[r2SCAN] TiRhPdAu in Pmmm, 197Au Mössbauer spectrum: gold quadrupole splitting Δ = -1.11 mm/s, principal component of the electric field gradient at the gold site = -9.21 ×10²¹ V/m², electric field gradient asymmetry η at the gold nucleus = 0.92
[r2SCAN] Sc₂RuAu in P4/mmm, 197Au Mössbauer spectrum: gold quadrupole splitting Δ = -1.27 mm/s, principal component of the electric field gradient at the gold site = -12.0 ×10²¹ V/m², electric field gradient asymmetry η at the gold nucleus = 0.00
[r2SCAN] Pt6AuGa in P4/mmm, 197Au Mössbauer spectrum: gold quadrupole splitting Δ = 0.17 mm/s, principal component of the electric field gradient at the gold site = 1.59 ×10²¹ V/m², electric field gradient asymmetry η at the gold nucleus = 0.00
[r2SCAN] SrLa₂YIr in P4/mmm, 193Ir Mössbauer spectrum: iridium quadrupole splitting Δ = -4.26 mm/s, principal component of the electric field gradient at the iridium site = -27.6 ×10²¹ V/m², electric field gradient asymmetry η at the iridium nucleus = 0.00
[r2SCAN] Pd₄AuSb in C2/m, 197Au Mössbauer spectrum: gold quadrupole splitting Δ = 1.74 mm/s, principal component of the electric field gradient at the gold site = 15.9 ×10²¹ V/m², electric field gradient asymmetry η at the gold nucleus = 0.44
[r2SCAN] Pt₆Cu₅Au in Immm, 197Au Mössbauer spectrum: gold quadrupole splitting Δ = -0.64 mm/s, principal component of the electric field gradient at the gold site = -5.84 ×10²¹ V/m², electric field gradient asymmetry η at the gold nucleus = 0.44
[r2SCAN] Hf₅Ir₂In₄ in Pbam, 193Ir Mössbauer spectrum: iridium quadrupole splitting Δ = 4.11 mm/s, principal component of the electric field gradient at the iridium site = 26.2 ×10²¹ V/m², electric field gradient asymmetry η at the iridium nucleus = 0.31
[r2SCAN] Pd₅AuSi in P4/mmm, 197Au Mössbauer spectrum: gold quadrupole splitting Δ = 0.36 mm/s, principal component of the electric field gradient at the gold site = 3.36 ×10²¹ V/m², electric field gradient asymmetry η at the gold nucleus = 0.00